* Ir(111), with a quarter layer of O in fcc hollows (2×2), after adsorbing 15.7 Cl per nm², periodic surface cell, 1.02 nm² in area: r²SCAN+rVV10 (remark: a rebuilt layer, which a real surface needn't reach) mean Bader charge before the modification (lifted surface Ir bonded to 4 Cl of the added atoms) 0.23 e, mean Bader charge after the modification (lifted surface Ir bonded to 4 Cl of the added atoms) 1.39 e, mean length of the intact back bonds to Ir, O before the modification (lifted surface Ir bonded to 4 Cl of the added atoms) 2.253 Å, mean length of the intact back bonds to Ir, O after the modification (lifted surface Ir bonded to 4 Cl of the added atoms) 2.444 Å
* hydroxylated monoclinic HfO₂(1̄11) surface bearing 2.3 terminal OH/nm² and 2.3 bridging OH/nm², after 4.6 OH/nm² were substituted by Br, periodic surface cell, 1.31 nm² in area: r²SCAN+rVV10 mean Bader charge before the modification (surface Hf bonded to 1 Br of the added atoms) 2.72 e, mean Bader charge after the modification (surface Hf bonded to 1 Br of the added atoms) 2.67 e, mean length of the intact back bonds to O before the modification (surface Hf bonded to 1 Br of the added atoms) 2.165 Å, mean length of the intact back bonds to O after the modification (surface Hf bonded to 1 Br of the added atoms) 2.137 Å
* bare Cu(100) following bromine adsorption, 11.8 × 10¹⁴ cm⁻² Br added, periodic surface cell, 1.01 nm² in area: r²SCAN+rVV10 (remark: a rebuilt layer, which a real surface needn't reach) mean Bader charge before the modification (lifted surface Cu bonded to 3 Br of the added atoms) -0.02 e, mean Bader charge after the modification (lifted surface Cu bonded to 3 Br of the added atoms) 0.60 e, mean length of the intact back bonds to Cu before the modification (lifted surface Cu bonded to 3 Br of the added atoms) 2.517 Å, mean length of the intact back bonds to Cu after the modification (lifted surface Cu bonded to 3 Br of the added atoms) 2.550 Å
* (010)-oriented α-phase MoO₃ (initially adsorbate-free) with 2 F substituted per O removed, at 7.0 O removed per nm², periodic surface cell, 1.29 nm² in area: r²SCAN+rVV10 (remark: a rebuilt layer, which a real surface needn't reach; the slab may be too thin) mean Bader charge before the modification (lifted surface Mo bonded to 3 F of the added atoms) 2.80 e, mean Bader charge after the modification (lifted surface Mo bonded to 3 F of the added atoms) 2.88 e, mean length of the intact back bonds to O before the modification (lifted surface Mo bonded to 3 F of the added atoms) 2.180 Å, mean length of the intact back bonds to O after the modification (lifted surface Mo bonded to 3 F of the added atoms) 1.743 Å